Calculated properties

| Compound | Symmetry | Method | Result |
|---|---|---|---|
| CoAsO4 | I41md | r²SCAN+U | elastic shear modulus 126 GPa; elastic modulus (E) 323 GPa |
| Ag2F6K | P4/m, no. 83 | r2SCAN meta-GGA | magnetization M 0.00 μB per atom |
| BaMgN3Ta | Imm2, no. 44 | r2SCAN meta-GGA | mean atomic volume 14.5 Å³/atom |
| MgN4P2 | I-4, no. 82 | r2SCAN meta-GGA | mass density 3.13 g/cm^3; energy relative to competing phases -75 meV atom⁻¹; atomisation energy per atom 4.80 eV atom⁻¹ |